First-principles data

C14H20CuN4O12Zn in P-1 by r2SCAN+rVV10 → bulk modulus divided by modulus of rigidity 3.37, vl 4.10 km/s, sound velocity vT (shear mode) 1.89 km/s, mean sound speed 2.13 km/s, T_Debye 306 K, minimum lattice contribution to the thermal conductivity 1.0 W/(m K)
rhombohedral Cr8InCd3S16 in R3m by r2SCAN → ⟨V_Bader⟩(Cd) 20.1 Å3, ⟨V_Bader⟩(In) 19.7 Å3, ⟨V_Bader⟩(Cr) 10.0 Å3, ⟨V_Bader⟩(S) 24.2 Å3